First-principles data

With r2SCAN+rVV10, we obtain for CaAgBi [P63/mmc, hexagonal] a CIELAB lightness L* of 81, a CIELAB a* (+ red, − green) of -3, a b* (CIELAB color) of -1 and a CIELAB chroma C* of 3.